First-principles data

crystal & system & functional & remark & ε$_{∞}$,⊥ & extraordinary component of the high-frequency dielectric tensor, E ∥ c \\
\hline
wz-Ga$_{0.75}$Sc$_{0.25}$N with a cation-site In concentration of 4.17% & relaxed lattice parameters and positions (zero stress), one Ga$_{34}$Sc$_{12}$In$_{2}$N$_{48}$ SQS, no configurational averaging & r²SCAN & the same calculation in r2SCAN+rVV10 missed its lab check & 5.72 & 5.88 \\
hexagonal wurtzite Al$_{0.75}$Sc$_{0.25}$N with 4.17% anion-site As doping & relaxed lattice parameters and positions (zero stress), one Al$_{36}$Sc$_{12}$N$_{46}$As$_{2}$ SQS, no configurational averaging & r2SCAN+rVV10 & this method missed its lab check & 5.09 & 5.35 \\
wurtzite-structure GaN with an overall cation-site Sc fraction of 33.3% and the dopants filling adjacent cation layers along c in turn & Ga$_{32}$Sc$_{16}$N$_{48}$ cell at its equilibrium lattice parameters & HSE06 & the same calculation in r2SCAN+rVV10 missed its lab check & 5.44 & 5.42 \\
wurtzite GaN co-doped with Mg (16.7% of cation sites) and Zr (16.7% of cation sites) & relaxed lattice parameters and positions (zero stress), one Ga$_{32}$Mg$_{8}$Zr$_{8}$N$_{48}$ SQS, no configurational averaging & r²SCAN & the same calculation in r2SCAN+rVV10 missed its lab check & 5.72 & 5.89 \\
wurtzite AlN co-doped with Mg (16.7% of cation sites) and Hf (16.7% of cation sites) & (0001) thin film under +3% biaxial strain, one quasirandom Al$_{32}$Mg$_{8}$Hf$_{8}$N$_{48}$ supercell & r²SCAN & the same calculation in r2SCAN+rVV10 missed its lab check & 4.80 & 5.08 \\
wurtzite Al0.67Sc0.33N with Y on 16.7% of the cation sites & (0001) film at +3% biaxial strain, one quasi-random Al24Sc16Y8N48 cell & r2SCAN+rVV10 & this method missed its lab check & 5.49 & 5.82 \\
wurtzite AlN with In on 8.33% of the cation sites and Y on 8.33% of the cation sites & stress-free, one quasi-random Al40In4Y4N48 cell & LDA & the same calculation in r2SCAN+rVV10 missed its lab check & 4.99 & 5.17 \\
cation-substituted wurtzite AlN with 25 Mg and 25 Zr atoms per 100 cation sites and the dopants filling whole columns normal to the basal plane & Al$_{24}$Mg$_{12}$Zr$_{12}$N$_{48}$ cell at its equilibrium lattice parameters & LDA & the same calculation in r2SCAN+rVV10 missed its lab check & 5.56 & 5.91 \\
wz-GaN with a cation-site B concentration of 16.7% & (0001) thin film under 0% biaxial strain, one quasirandom Ga$_{40}$B$_{8}$N$_{48}$ supercell & r²SCAN & the same calculation in r2SCAN+rVV10 missed its lab check & 5.34 & 5.59 \\
wurtzite GaN co-doped with Li (12.5% of cation sites) and Nb (12.5% of cation sites) & relaxed lattice parameters and positions (zero stress), one Ga$_{36}$Li$_{6}$Nb$_{6}$N$_{48}$ SQS, no configurational averaging & HSE06 & the same calculation in r2SCAN+rVV10 missed its lab check & 5.65 & 5.90 \\
wurtzite ZnO co-doped with Li (8.33% of cation sites) and Al (8.33% of cation sites) & relaxed lattice parameters and positions (zero stress), one Zn$_{40}$Li$_{4}$Al$_{4}$O$_{48}$ SQS, no configurational averaging & HSE06 & the same calculation in r2SCAN+rVV10 missed its lab check & 3.53 & 3.59 \\
wurtzite AlN with B on 6.25% of the cation sites & stress-free, one quasi-random Al45B3N48 cell & LDA & the same calculation in r2SCAN+rVV10 missed its lab check & 4.51 & 4.73 \\